{"compound": "CoLa6Te2", "space_group": "P31m", "system": "point defect Ba_La (13-fold site), 1 out of 18", "method": "r²SCAN+SOC", "remark": "doubtful: it includes the strain energy of another functional's geometry", "substitution energy [eV]": 0.38}
{"compound": "Sn3Ge4Si5", "space_group": "Pm", "system": "B substituting for Si (site 3 of 5), 1 in 10", "method": "DFT-LDA", "remark": "doubtful: it includes the strain energy of another functional's geometry", "substitution energy [eV]": 1.05}
{"compound": "BaGeO5Zr", "space_group": "C2/c", "system": "point defect Sb_Ge, 1 out of 4", "method": "r²SCAN+rVV10", "substitution energy [eV]": 2.84}
{"compound": "Al2CuNiPt2Ti2", "space_group": "P-4m2", "system": "point defect Ga_Cu, 1 out of 4", "method": "BEEF-vdW", "remark": "doubtful: it includes the strain energy of another functional's geometry", "substitution energy [eV]": 0.29}